First-principles data

cyclo-CH(CH2CH3)CH2CH2CH2CH2 adsorption structure on Ru(0001) / detailed balance with unit sticking on rev-vdW-DF2 (remark: this method missed its lab check on binding energies) / log10 of the desorption rate constant in s⁻¹ at 200 °C: 7.7 / log10 of the desorption rate constant in s⁻¹ at 300 °C: 9.3 / log10 of the desorption rate constant in s⁻¹ at 400 °C: 10.4
H_i near the interfaces of the ZrO2/SiO2/Si(001) stack, 6.5 Å from interface 1 into the Si, upper Si(001)–SiO2 interface, q = +1: bonded to 2 Si, q = -1: bonded to 1 Si / HSE06 (remark: one site in one model) / spin-only total magnetic moment of the supercell, charge state 0: 1 μ_B / shortest bond length of the H atom, to Si, charge state 0: 1.617 Å / IAO charge of the H atom, charge state 0: -0.11 e / highest Hirshfeld atomic spin density, on Si, q = 0: 0.19 μ_B
amorphous InGaZnO4, Ga atom (bonded to 5 O; 3.94 Å from the defect) at an O vacancy holding one H (charge +1; as H on metal; the missing O was bonded to 2 In and 1 Ga; nearest metals Ga at 1.9 Å, In at 2.1 Å, In at 2.7 Å, In at 3.5 Å and In at 3.6 Å) / r2SCAN (remark: not checked against measurements; a learned potential made the glass; without the cell's charged background, about 0.2 eV higher per unit of positive charge; with the core hole its sign may differ) / initial-state Ga 1s core-level shift (CLS) from the mean Ga binding energy in the defect-free film: 0.02 eV / initial-state ΔBE(Ga 1s) vs. the same atom without the defect: -0.01 eV
Se-doped InAs (F-43m, 5.6×10²⁰ cm⁻³, 3.12% of As sites substituted), periodic doping, neutral charge state, lattice vectors held at pristine r2SCAN+rVV10 values, SOC off / LAK on r²SCAN geometries (remark: not checked against measurements) / shift of the valence band maximum on doping, referenced to the host atomic cores: -0.064 eV / unfolded weight at the valence band edge Ev: 98 % / VBM weight on Se: 1.3 % / host-core-aligned shift of the conduction band minimum (CBM) with doping: -0.080 eV / Bloch character retained by the conduction band edge: 99 % / Se character at the bottom of the conduction band: 1.4 %
amorphous In-Zn-O with In:Zn = 2:1, 11 non-hydroxyl O atoms (those within 4 Å of the defect) at interstitial H (charge -1; as a hydroxyl; nearest metals Zn at 2.5 Å, Zn at 2.6 Å, In at 2.6 Å, In at 2.6 Å and In at 2.8 Å) / r2SCAN (remark: not checked against measurements; a learned potential made the glass; it may ionize in a larger cell; metals trap two of the electrons, and in HSE06 such forms are almost never as stable as charge +1; includes a lasting rearrangement of the glass; without the cell's charged background, about 0.2 eV higher per unit of positive charge) / average O 1s XPS binding-energy shift (initial-state approximation, referenced to the same atoms without the defect): -0.18 eV
amorphous Si3N4 film surface with NH2 and NH site densities of 4.3 and 4.3 nm⁻², respectively, inhibitor layer of butyltrihydroxysilane (bound by Si(nBu)(OH)3 + NH2* → SiC4H11O3* + NH3), slab cell with a surface area of 1.16 nm² / rev-vdW-DF2//r²SCAN+rVV10 (remark: r2SCAN+rVV10 missed its lab check on layers' densities and losses; one patch of a glass that a learned potential made; the slab has a lower form) / stepwise reaction energy per added molecule for a coverage increase from 0 to 0.9 molecules/nm²: -1.54 eV / stepwise reaction energy per added molecule for a coverage increase from 0.9 to 1.7 molecules/nm²: -1.50 eV / stepwise reaction energy per added molecule for a coverage increase from 1.7 to 2.6 molecules/nm²: -1.39 eV / stepwise reaction energy per added molecule for a coverage increase from 2.6 to 3.4 molecules/nm²: -1.26 eV / stepwise reaction energy per added molecule for a coverage increase from 3.4 to 4.3 molecules/nm²: -0.74 eV
D88 Zr5Si3, after r2SCAN structural relaxation / PBEsol / specific Sharvin conductance, (0001) plane: 0.336 ×10¹⁵ S/m² / specific Sharvin conductance, (10-10) plane: 0.241 ×10¹⁵ S/m² / specific Sharvin conductance, (11-20) plane: 0.242 ×10¹⁵ S/m² / specific Sharvin conductance, (10-11) plane: 0.322 ×10¹⁵ S/m²
diamond cubic silicon, Ge_{Si}-N_{i} associate, charge 0, spin 1/2, about Cs symmetry, nucleus: Si with 1 N at 1.73 Å and 3 Si at 2.29 to 2.66 Å, with the most spin / r²SCAN on HSE06 geometries / integrated spin magnetization in the atom's Voronoi volume: 0.416 electrons
the gas-phase dissociative ionization e⁻ + Mo(EtCp) → Mo⁺ + EtCp + 2 e⁻ / PBE0-D3(BJ)//ωB97X-D3(BJ) (remark: not checked against measurements) / reaction threshold energy from thermochemistry at 0 K: 9.30 eV
oxidation of the Ge–Si bond in the SiGe cluster model Ge(SiH3)2(OH)-SiH3 by HO2⁻ in water, 3 more waters included explicitly, 1 mol dm⁻³ etchant, oxidation proceeds stepwise / r²SCAN-D4/SMD//B3LYP-D4 (remark: this method missed its lab check; the change with temperature is unreliable; ωB97M-V's barriers for Ge and SiGe are far above those from measured etch rates) / common logarithm of the transition-state theory (TST) rate per bond per second in 1 molar etchant at 80 °C: 8.2
a 5-layer stack of MoS2 in AbA BcB AbA CaC AcA stacking, sites lettered from the bottom, anions in capitals / r²SCAN+rVV10 (remark: not checked against measurements) / VBM at Γ relative to the vacuum level above: -5.449 eV / share of the VBM partial charge density in layer 1 from the bottom: 10 % / share of the VBM partial charge density in layer 2 from the bottom: 42 % / share of the VBM partial charge density in layer 3 from the bottom: 35 % / share of the VBM partial charge density in layer 4 from the bottom: 12 % / share of the VBM partial charge density in layer 5 from the bottom: 1 %
ferroelectric lithium niobate [R3c, No. 161], Ta_{Nb} / r²SCAN with HSE06 band edges (remark: the carriers may be the host's own; a charge may not be stable; a further charge may be stable) / most positive thermodynamically stable charge state: 4 e